DFT results

formula; space group; functional; energy of formation [eV/atom]
rhombohedral TaSi6C3Ge4; R3m, rhombohedral; DFT (r2SCAN); 0.30
trigonal In6P3AsSb2; P3m1, trigonal; PET-MAD-S 1.6 (machine-learned potential); -0.29